Compound & Symmetry & System & Functional & Calculated E_g [eV] \\
\hline
PtPd4Cu4 & I4/mmm & - & LDA & 0.0 \\
(10-10) hexagonal Al3 Cr1 Ge2 La3 surface & No. 189 & 12.4 Å thick film & HSE06 & 0.0 \\